1. β-gallium(III) oxide, Ti–F complex (Ti_{Ga}–F_{O}), charge +1, spin 1/2, on the O site with 3 Ga at a mean 1.91 Å and the Ga site with 6 O at a mean 2.00 Å, about C1 symmetry, nucleus: Ga with 5 O at 1.91 to 2.00 Å, 3.25 Å from the atom with the most spin: HSE06 hybrid DFT (remark: the isotropic part lacks core polarization) isotropic ⁶⁹Ga hyperfine coupling a 38.3 MHz, axial ⁶⁹Ga hyperfine coupling b (A∥ = a + 2b) 0.91 MHz
2. gas-phase dissociative ionization e⁻ + SiH2(SMe) → SiH2 + SMe⁺ (rearranged) + 2 e⁻: ωB97M-V//ωB97X-D3(BJ) (remark: not checked against measurements) thermochemical threshold energy at 0 K 10.46 eV